Simulation summary

We ran r2SCAN on the (112) surface of MnPd2Zn in I4/mmm (remark: on (112), S next to Mn, H to Pd) and found that its barrier to splitting adsorbed H2S in r2SCAN is 0.17 eV and its transition-state energy for splitting H2S in r2SCAN is -0.32 eV.